- non-crystalline In–Ga–Zn oxide with [In]:[Ga]:[Zn] = 3:1:2, O atom (bonded to 1 In and 2 Ga; 2.74 Å from the defect) at an O vacancy (charge 0; the missing O was bonded to 2 In, 1 Ga and 1 Zn; nearest metals In at 1.5 Å, In at 1.7 Å, Ga at 2.3 Å, Zn at 2.9 Å and Ga at 3.4 Å): r2SCAN (remark: such values missed their lab check; a learned potential made the glass; includes a lasting rearrangement of the glass) C_Q(¹⁷O) 5.55 MHz, quadrupolar asymmetry parameter η_Q 0.61
- non-crystalline In–Ga–Zn oxide with [In]:[Ga]:[Zn] = 1:2:1, O atom (bonded to 1 In, 2 Ga and 1 Zn; 2.41 Å from the defect) at interstitial H (charge -1; as H on metal; nearest metals Ga at 1.7 Å, In at 2.1 Å, In at 2.4 Å, Zn at 2.8 Å and In at 3.0 Å): HSE06 on r²SCAN geometries (remark: such values missed their lab check; a learned potential made the glass; usually not the lowest form at this charge; includes a lasting rearrangement of the glass) C_Q(¹⁷O) -3.10 MHz
- amorphous Ga-Zn oxide (Ga:Zn = 1:1), O atom (bonded to 3 Ga; 3.17 Å from the defect) at interstitial H (charge -1; as a hydroxyl; nearest metals Ga at 2.4 Å, Zn at 2.4 Å, Ga at 2.7 Å, Ga at 2.8 Å and Ga at 2.8 Å): r2SCAN (remark: such values missed their lab check; a learned potential made the glass; metals trap two of the electrons, and in HSE06 such forms are almost never as stable as charge +1; includes a lasting rearrangement of the glass) C_Q(¹⁷O) 5.10 MHz, quadrupolar asymmetry parameter η_Q 0.39
- a-InGaZnO4 at a low density of 5.24 g/cm³, O atom (bonded to 1 In, 1 Ga and 1 Zn at 1.81 to 2.06 Å), quenched sample no. 6, free of defects: LAK on r²SCAN geometries (remark: such values missed their lab check; a learned potential made the glass) C_Q(¹⁷O) 4.10 MHz
- amorphous indium gallium oxide with an atomic In:Ga ratio of 3:1, O atom (bonded to 2 In and 1 Ga; 3.66 Å from the defect) at an O vacancy (charge 0; the missing O was bonded to 3 In; nearest metals In at 1.8 Å, In at 2.2 Å, In at 2.3 Å, In at 2.8 Å and Ga at 3.8 Å): HSE06 on r²SCAN geometries (remark: such values missed their lab check; a learned potential made the glass) C_Q(¹⁷O) 3.00 MHz
- amorphous In-Ga-Zn oxide (In:Ga:Zn = 1:1:2), O atom (bonded to 2 In and 3 Zn; to 2 In and 2 Zn without the defect; 3.31 Å from the defect) at interstitial H (charge +1; as a hydroxyl; nearest metals Zn at 2.2 Å, Zn at 2.4 Å, Zn at 2.5 Å, Ga at 2.5 Å and In at 2.7 Å): HSE06 on r²SCAN geometries (remark: such values missed their lab check; a learned potential made the glass) C_Q(¹⁷O) 1.87 MHz
- amorphous indium gallium oxide with an atomic In:Ga ratio of 1:1, O atom (bonded to 2 In and 1 Ga; to 1 In and 2 Ga without the defect; 2.09 Å from the defect) at interstitial H (charge -1; as a hydroxyl; nearest metals Ga at 2.4 Å, In at 2.6 Å, In at 2.7 Å, Ga at 2.8 Å and Ga at 2.9 Å): r2SCAN (remark: such values missed their lab check; a learned potential made the glass; the structure isn't a minimum in HSE06; metals trap two of the electrons, and in HSE06 such forms are almost never as stable as charge +1; includes a lasting rearrangement of the glass) C_Q(¹⁷O) 5.61 MHz, quadrupolar asymmetry parameter η_Q 0.30
- non-crystalline In–Ga–Zn oxide with [In]:[Ga]:[Zn] = 1:3:2, O atom (bonded to 1 In, 1 Ga and 2 Zn; 2.56 Å from the defect) at interstitial H (charge -1; as H on metal; nearest metals Zn at 1.6 Å, Ga at 2.2 Å, Zn at 2.7 Å, Ga at 2.9 Å and In at 3.0 Å): HSE06 on r²SCAN geometries (remark: such values missed their lab check; a learned potential made the glass; usually not the lowest form at this charge; the sign means little, as η is near 1) C_Q(¹⁷O) -2.56 MHz
- amorphous In-Ga-Zn oxide (In:Ga:Zn = 3:1:1), O atom (bonded to 2 In and 1 Ga; 3.83 Å from the defect) at interstitial H (charge -1; as a hydroxyl; nearest metals Ga at 2.5 Å, In at 2.7 Å, In at 3.0 Å, In at 3.0 Å and In at 3.3 Å): LAK on r²SCAN geometries (remark: such values missed their lab check; a learned potential made the glass; it may ionize in a larger cell; metals trap two of the electrons, and in HSE06 such forms are almost never as stable as charge +1; includes a lasting rearrangement of the glass) C_Q(¹⁷O) 3.29 MHz
- amorphous Ga-Zn oxide (Ga:Zn = 2:1), O atom (bonded to 2 Ga and 1 Zn; 2.78 Å from the defect) at an O vacancy (charge 0; the missing O was bonded to 2 Ga and 1 Zn; nearest metals Ga at 1.5 Å, Ga at 1.7 Å, Zn at 2.2 Å, Ga at 3.2 Å and Ga at 3.3 Å): LAK on r²SCAN geometries (remark: such values missed their lab check; a learned potential made the glass) C_Q(¹⁷O) 3.70 MHz
- non-crystalline In–Ga–Zn oxide with [In]:[Ga]:[Zn] = 1:4:1, O atom (bonded to 3 Ga; 2.73 Å from the defect) at an O vacancy holding one H (charge +1; as H on metal; the missing O was bonded to 1 In and 2 Ga; nearest metals Ga at 1.7 Å, Ga at 1.9 Å, In at 2.2 Å, Ga at 3.4 Å and In at 3.4 Å): LAK on r²SCAN geometries (remark: such values missed their lab check; a learned potential made the glass) C_Q(¹⁷O) 5.62 MHz
- non-crystalline In–Ga–Zn oxide with [In]:[Ga]:[Zn] = 2:1:2, O atom (bonded to 2 In, 1 Ga and 1 Zn; 3.23 Å from the defect) at an O vacancy holding one H (charge -1; as H on metal; the missing O was bonded to 1 In, 1 Ga and 2 Zn; nearest metals Ga at 1.5 Å, In at 1.9 Å, Zn at 2.2 Å, In at 3.0 Å and In at 3.6 Å): r2SCAN (remark: such values missed their lab check; a learned potential made the glass; metals trap two of the electrons, and in HSE06 such forms are almost never as stable as charge +1) C_Q(¹⁷O) 3.17 MHz, quadrupolar asymmetry parameter η_Q 0.77